{"formula": "ZrGe2N4", "sg": "R3m", "case": "Fe_Ge defect (3-fold site), site fraction 1/8", "xc": "PET-OMat-S (machine-learned potential)", "ΔE_sub [eV]": 1.36}
{"formula": "FeSb4", "sg": "C2", "case": "Ru substituting for Fe, 1 in 6", "xc": "MACE-MPA-0+D3(BJ) (machine-learned potential)", "ΔE_sub [eV]": -0.45}